With DFT-PBEsol, we obtain for zinc-site mercury in Cd2ZnWO6 [P2_1/c] (1/4 substitution) a substitution energy of 3.02 eV.

Calculations on molybdenum-site titanium in molybdenum diphosphide [Cmc2_1] (1/12 substitution) with rev-vdW-DF2 (remark: doubtful: it includes the strain energy of another functional's geometry) yield a substitution energy of -0.64 eV.

Calculations on ruthenium-site iridium in pyrite-type ruthenium(IV) oxide (1/8 substitution) with DFT-PBEsol yield a substitution energy of 0.58 eV.

Calculations on strontium-site calcium (site 2 of 2) in BaSr2Cu [R3m] (1/14 substitution) with DFT-r2SCAN yield a substitution energy of 0.04 eV.

With DFT-PBEsol, we obtain for silver-site lithium (site 3 of 3) in AuAg5In2 [Pbam] (1/20 substitution) a substitution energy of -0.73 eV.

Calculations on boron-site carbon in BaSrPt8B2 [P6/mmm] (1/6 substitution) with MACE-MPA-0 (machine-learned potential) yield a substitution energy of 2.51 eV.

Calculations on aluminum-site lead (3-fold site) in YAl3C3 [P6_3/mmc] (1/18 substitution) with DFT (LDA) (remark: doubtful: it includes the strain energy of another functional's geometry) yield a substitution energy of 4.48 eV.

With DFT-PBEsol, we obtain for Li substituting for Zn in Cu6Zn [R-3] (1 in 4) a substitution energy of 0.20 eV.

Calculations on platinum-site silver in MgIrPtZn [F-43m] (1/8 substitution) with DFT-HSE06 yield a substitution energy of 1.38 eV.

With DFT-HSE06, we obtain for gallium-site nickel in CuHg2GaSe4 [I-4] (1/5 substitution) (remark: doubtful: it includes the strain energy of another functional's geometry) a substitution energy of 1.63 eV.

Calculations on lithium-site cadmium in LiBeSb [Cmc2_1] (1/8 substitution) with DFT-PBEsol yield a substitution energy of 2.38 eV.

With r²SCAN+SOC, we obtain for silicon-site bismuth (site 9 of 10) in Sn3GeSi10 [Cm] (1/50 substitution) (remark: doubtful: it includes the strain energy of another functional's geometry) a substitution energy of 1.55 eV.